Calculated properties

Crystal	Symmetry	Case	Functional	Remark	Result	lab value
PaSiSe	P4/nmm	-	r²SCAN	-	energy of formation -1.05 eV/atom	-
intermetallic Pd3PtGa2Al3	R3m	-	r²SCAN	-	volume 15.3 Å³/atom	-
B2MoO6	P-1	-	r²SCAN	-	shear modulus 25 GPa; Young's modulus 61 GPa	-
B2LaO6Sc	P-1	-	r²SCAN	-	bulk modulus 132 GPa	-
chalcopyrite ZnGeAs2	I-42d	(110) surface	r²SCAN	-	surface energy 0.71 J/m2	-
LiMgGaO3 (lithium magnesium gallium oxide)	Cmc2_1	-	r²SCAN+rVV10	-	mean electron mass 0.38 m_e	-
Ta5Sn2C4 (tantalum tin carbide)	P-3m1	V_{Sn}^× defect, Sn-rich regime	r²SCAN	-	defect formation energy 0.54 eV	-
RbPa2P3 (rubidium protactinium phosphide)	P-3m1	-	r²SCAN	-	energy of formation -1.15 eV/atom	-
Mn7VSi16O40	P1	-	r²SCAN+U	the magnetic order is undecided	net moment 0.03 μB/atom	-
O6SiSr2Zr (1 1 0) surface	Fm-3m	-	r²SCAN	-	surface energy 1.53 J/m2	-
As2Ba3Cr2O5Sc2	I4/mmm	-	r²SCAN	-	shear modulus 45 GPa; Young's modulus 116 GPa	-
AgCuSnTe4Zn (1 0 2) surface	I-4	-	r²SCAN+rVV10	-	surface energy 0.47 J/m2	-
Nb3B2 (niobium boride)	P4/mbm	-	r²SCAN	-	volume 12.7 Å³/atom	-
Ag7Bi8Br48Cs16In	I4/m	-	HSEsol	-	volume 35.4 Å³/atom	-
CsAg2VSe2S2	P2	-	G0W0 with spin-orbit coupling	-	theoretical band gap 1.93 eV	-
intermetallic Fe2Co	P4/mmm	-	r²SCAN	-	net moment 2.45 μB/atom	-
RbBi3O5 (rubidium bismuth oxide)	P2_1/c	-	r²SCAN	-	bulk modulus 21 GPa	-
SrPbW2O8 (strontium lead tungsten oxide)	I-4	K_{Sr} defect	r²SCAN, against HSE06's band edges	-	defect's donor level, below the conduction-band bottom 4.16 eV; defect's acceptor level, above the valence-band top 0.65 eV; defect's deepest level, from the nearer band edge 0.65 eV	-
NaIrSi2 (sodium iridium silicide)	Cmcm	He_{i} defect	r²SCAN	in a cell of 16 atoms	binding energy of one added He atom -0.96 eV; volume that one added He atom takes up 17.5 Å³	-
lakargiite (CaO3Zr)	-	-	r²SCAN	-	shear modulus 94 GPa; Young's modulus 236 GPa	Young's modulus = 180 GPa (ceramic)
BaYScO4 (barium yttrium scandium oxide)	Pnma	-	r²SCAN	-	density 5.51 g/cm³; energy above competing phases 64 meV/atom; cohesive energy 6.63 eV/atom	-
ordered GeSe0.5S1.5	P4_2/nmc	V_{S} defect	the study of a defect in HSE06 (with r²SCAN+rVV10's lattice and size correction)	-	defect's acceptor level by HSE06, above the valence-band top 2.14 eV; distance of the S vacancy's deepest level from a band edge, by HSE06 0.09 eV	-
CaCl2-type O2Pt (1 2 0) surface	-	-	r²SCAN	-	surface energy 1.73 J/m2	-
intermetallic Sc5AgIn2	Cmmm	-	r²SCAN	-	net moment 0.00 μB/atom	-
MoSi62As	R3m	-	r²SCAN	the magnetic order is undecided	largest atomic moment 0.67 μB; magnetisation 0.01 T; lead of parallel spins over the best other order 1 meV per magnetic atom	-
As2Cs4Li3SbSiTe	P2/m	without spin polarization	r²SCAN+rVV10	-	density 4.15 g/cm³; cohesive energy 2.76 eV/atom	-
BaBiO2(NO3)	Cm	-	r²SCAN	-	net moment 0.00 μB/atom	-
Zr2BN	R-3m	-	r²SCAN	-	volume 13.0 Å³/atom	-
In2Se4Te	I4/m	V_{Te}^× defect, Te-rich regime	r²SCAN+rVV10	-	defect formation energy 1.80 eV	-
MgSn2O5	Cmcm	-	r²SCAN	-	density 5.46 g/cm³; energy above competing phases 57 meV/atom; cohesive energy 4.87 eV/atom	-
YScRu2	Fm-3m	(311) surface	r²SCAN	-	work function 3.17 eV	-
Ca5TeS4	R-3m	-	r²SCAN	-	electronic permittivity by r2SCAN 4.97	-